Formula, Space group, Case, Method, Formation energy [eV/atom]
CuPt-ordered GaAlAs2, R3m, -, PBE, -0.4
MoTaSe2S2, P-6m2, 2/2 superlattice, PBE+D3(BJ), -0.9